First-principles data

the aqueous cleavage of the Si-N bond of Si(NH2)2(OH)-NHSiH3 (a cluster model of silicon nitride) by acetic acid (3 extra explicit H2O, [etchant] = 1 M, associative pathway) was studied in LC-ωPBE-D3(BJ)/SMD//B3LYP-D4 (remark: this method missed its lab check), where its Gibbs energy of the seventh transition state relative to the separated reactants (Si-N breaks, 25 °C) equals 10.4 kJ/mol and its Gibbs energy of the product complex relative to the separated reactants (25 °C) equals -53.1 kJ/mol. the reaction of the F⁻ anion with the silicon nitride model compound Si(NH2)F2-NH2 to break the Si–N bond under aqueous conditions (3 extra explicit H2O, [etchant] = 1 M, associative pathway) was studied in r2SCAN-D4/SMD//B3LYP-D4 (remark: this method missed its lab check), where its Gibbs energy of the seventh transition state relative to the separated reactants (Si-N breaks, 25 °C) equals -6.3 kJ/mol and its Gibbs energy of the product complex relative to the separated reactants (25 °C) equals -69.9 kJ/mol. acid hydrolysis of the Si–N bond in the SiCN cluster model Si(NH2)3-N(CH3)SiH3 by aqueous H3O⁺ (3 extra explicit H2O, [etchant] = 1 M, associative pathway) was studied in ωB97M-V/SMD//B3LYP-D4 (remark: this method missed its lab check), where its Gibbs energy of the seventh transition state relative to the separated reactants (Si-N breaks, 25 °C) equals -56.4 kJ/mol and its Gibbs energy of the product complex relative to the separated reactants (25 °C) equals -140.8 kJ/mol. H3PO4-assisted hydrolysis of the Si–N bond in the silicon nitride cluster model Si(NHSiH3)2F-NHSiH3 in aqueous solution (3 extra explicit H2O, [etchant] = 1 M, associative pathway) was studied in PBE0-D3(BJ)/SMD//B3LYP-D4 (remark: this method missed its lab check), where its Gibbs energy of the seventh transition state relative to the separated reactants (H transfer, 25 °C) equals 10.9 kJ/mol, its Gibbs energy of the seventh intermediate relative to the separated reactants (adduct, 25 °C) equals 11.8 kJ/mol, its Gibbs energy of the eighth transition state relative to the separated reactants (Si-N breaks, 25 °C) equals 24.5 kJ/mol and its Gibbs energy of the product complex relative to the separated reactants (25 °C) equals -28.5 kJ/mol.